Computed values

PET-OMat-S+D3(BJ) (machine-learned potential) predicts that Ba2ZrTiO6 in P4/mmm (-1.5% uniaxial strain along [001], other dimensions held) has a strain energy of 3.083 meV/atom and a σ$_{uniaxial}$ (tensile > 0) of -4.867 GPa.

PBE gives ordered In0.25Ga0.25Al0.5N in I-42m (+4.5% [100]/[001] shear strain) a strain energy of 10.19 meV/atom and a shearing stress of 5.989 GPa.

PBEsol gives BaCaGa4O8 in Imm2 (+2% biaxial strain in the (001) plane, other dimensions held) a strain energy of 6.098 meV/atom and an average in-plane stress (σ$_{xx}$ + σ$_{yy}$)/2 (tensile > 0) of 3.698 GPa.

rigid-ion Morse (force field) gives MnNiTi2O6 in R3 (+3.38% shear strain between [11-20] and [0001]) a strain energy of 2.087 meV/atom and a shearing stress of 1.828 GPa.

PET-OMat-S (machine-learned potential) predicts that Hg$_{2}$SSe in No. 156 (+2.4% biaxial strain in the (0001) plane, other dimensions held) has a strain energy of 10.02 meV/atom and an average in-plane stress (σ$_{xx}$ + σ$_{yy}$)/2 (tensile > 0) of 2.188 GPa.

PET-OMat-S (machine-learned potential) predicts that Cd$_{2}$SSe in No. 12 (-1.5% biaxial strain in the (100) plane) has a strain energy of 3.265 meV/atom and an average in-plane stress (σ$_{xx}$ + σ$_{yy}$)/2 (tensile > 0) of -1.654 GPa.

SevenNet-0 (machine-learned potential) gives ThOs$_{2}$Si$_{2}$ in No. 139 (-1.5% uniaxial strain along [001]) a strain energy of 1.694 meV/atom and a σ$_{uniaxial}$ (tensile > 0) of -2.041 GPa.

r2SCAN predicts that Li2Sr6SbAsO12 in R-3 (-1.6% biaxial strain in the (11-20) plane) has a strain energy of 4.571 meV/atom and an average in-plane stress (σ$_{xx}$ + σ$_{yy}$)/2 (tensile > 0) of -3.479 GPa.

PBEsol predicts that PbCdSeTe in No. 160 (-1.5% uniaxial strain along [11-20]) has a strain energy of 1.047 meV/atom and a σ$_{uniaxial}$ (tensile > 0) of -0.789 GPa.

PET-OMat-S (machine-learned potential) gives Na$_{2}$Pd$_{3}$Ni$_{3}$Ge$_{4}$ in No. 191 (-0.5% uniaxial strain along [0001]) a strain energy of 0.165 meV/atom and a σ$_{uniaxial}$ (tensile > 0) of -0.633 GPa.

rigid-ion Morse (force field) gives GeSi2O6 in C222 (+2.4% biaxial strain in the (001) plane) a strain energy of 6.825 meV/atom and an average in-plane stress (σ$_{xx}$ + σ$_{yy}$)/2 (tensile > 0) of 3.038 GPa.

r2SCAN gives beta-PtO2 in Pnnm (-2.4% biaxial strain in the (001) plane) a strain energy of 17.02 meV/atom and an average in-plane stress (σ$_{xx}$ + σ$_{yy}$)/2 (tensile > 0) of -10.56 GPa.

r2SCAN predicts that MoW$_{2}$O$_{9}$ in No. 65 (+3% uniaxial strain along [001], other dimensions held) has a strain energy of 22.32 meV/atom and a σ$_{uniaxial}$ (tensile > 0) of 15.18 GPa.

PET-OMat-S (machine-learned potential) predicts that HgZn3Se2Te2 in Pmm2 (+0.5% biaxial strain in the (001) plane) has a strain energy of 0.243 meV/atom and an average in-plane stress (σ$_{xx}$ + σ$_{yy}$)/2 (tensile > 0) of 0.276 GPa.

PET-OMat-S (machine-learned potential) gives MoPdGe in No. 189 (+1.5% biaxial strain in the (10-10) plane) a strain energy of 5.189 meV/atom and an average in-plane stress (σ$_{xx}$ + σ$_{yy}$)/2 (tensile > 0) of 3.424 GPa.

PBEsol predicts that an ultrathin sheet of BiSbTe$_{3}$ (-3% biaxial strain in its plane) has a strain energy of 14.90 meV/atom and an average in-plane stress (tensile positive) of -2.542 N/m.

PBEsol predicts that HfZrN$_{2}$F$_{2}$ in No. 115 (+3% uniaxial strain along [110], other dimensions held) has a strain energy of 13.23 meV/atom and a σ$_{uniaxial}$ (tensile > 0) of 12.94 GPa.

PBE predicts that ilmenite-type zinc metasilicate in No. 148 (+1.5% uniaxial strain along [1-100]) has a strain energy of 1.853 meV/atom and a σ$_{uniaxial}$ (tensile > 0) of 4.214 GPa.

MACE-MPA-0 (machine-learned potential) predicts that MgCdS$_{2}$ in No. 160 (+3% biaxial strain in the (10-10) plane) has a strain energy of 10.14 meV/atom and an average in-plane stress (σ$_{xx}$ + σ$_{yy}$)/2 (tensile > 0) of 2.205 GPa.

PBEsol predicts that W$_{3}$MoO$_{12}$ in No. 25 (+1.5% biaxial strain in the (100) plane, other dimensions held) has a strain energy of 6.029 meV/atom and an average in-plane stress (σ$_{xx}$ + σ$_{yy}$)/2 (tensile > 0) of 4.845 GPa.

PET-MAD-S 1.6 (machine-learned potential) gives an ultrathin sheet of Sn$_{4}$Se$_{3}$STe$_{4}$ (+2% biaxial strain in its plane) a strain energy of 7.463 meV/atom and an average in-plane stress (tensile positive) of 1.278 N/m.

PBEsol predicts that YRh$_{2}$ in No. 227 (-2.25% biaxial strain in the (001) plane) has a strain energy of 12.89 meV/atom and an average in-plane stress (σ$_{xx}$ + σ$_{yy}$)/2 (tensile > 0) of -5.574 GPa.

GFN1-xTB (tight binding) gives zinc-blende GaP in F-43m (-2% biaxial strain in the (001) plane) a strain energy of 6.283 meV/atom and an average in-plane stress (σ$_{xx}$ + σ$_{yy}$)/2 (tensile > 0) of -2.287 GPa.

PET-MAD-S 1.6 (machine-learned potential) predicts that ScBa2NbO6 in P4/mmm (+1.5% biaxial strain in the (001) plane) has a strain energy of 6.145 meV/atom and an average in-plane stress (σ$_{xx}$ + σ$_{yy}$)/2 (tensile > 0) of 4.551 GPa.

EAM (force field) predicts that Fe$_{6}$CoPd in No. 38 (+2.25% shear strain between [100] and [010]) has a strain energy of 2.198 meV/atom and a shearing stress of 2.625 GPa.

rigid-ion Morse (force field) gives GeSi$_{3}$O$_{8}$ in No. 10 (-3.6% uniaxial strain along [100]) a strain energy of 13.26 meV/atom and a σ$_{uniaxial}$ (tensile > 0) of -13.90 GPa.

MACE-MPA-0 (machine-learned potential) predicts that CdSiNSb in No. 156 (+1.5% uniaxial strain along [1-100]) has a strain energy of 1.096 meV/atom and a σ$_{uniaxial}$ (tensile > 0) of 1.072 GPa.

SevenNet-l3i5 (machine-learned potential) predicts that NaBiF2Br2 in P4mm (under biaxial strain of +2% in the (001) plane) has a strain energy of 2.518 meV/atom and an average in-plane stress (σ$_{xx}$ + σ$_{yy}$)/2 (tensile > 0) of 1.007 GPa.

PBE predicts that Zn$_{5}$S$_{3}$Se$_{2}$ in No. 160 (+3% biaxial strain in the (10-10) plane, other dimensions held) has a strain energy of 18.82 meV/atom and an average in-plane stress (σ$_{xx}$ + σ$_{yy}$)/2 (tensile > 0) of 4.274 GPa.

GFN1-xTB (tight binding) gives zincblende gallium arsenide in No. 216 (-3% biaxial strain in the (001) plane) a strain energy of 12.12 meV/atom and an average in-plane stress (σ$_{xx}$ + σ$_{yy}$)/2 (tensile > 0) of -2.817 GPa.

Stillinger-Weber (force field) gives 4H-ZnS in P63mc (+1.5% biaxial strain in the (0001) plane, other dimensions held) a strain energy of 4.312 meV/atom and an average in-plane stress (σ$_{xx}$ + σ$_{yy}$)/2 (tensile > 0) of 2.249 GPa.

GFN1-xTB (tight binding) predicts that WMoS2Se2 in P-6m2 (-3.6% biaxial strain in the (0001) plane, other dimensions held) (remark: doubtful: it relaxed to a cell whose proportions differ from the given one's by over 8%) has a strain energy of 30.87 meV/atom and an average in-plane stress (σ$_{xx}$ + σ$_{yy}$)/2 (tensile > 0) of -8.146 GPa.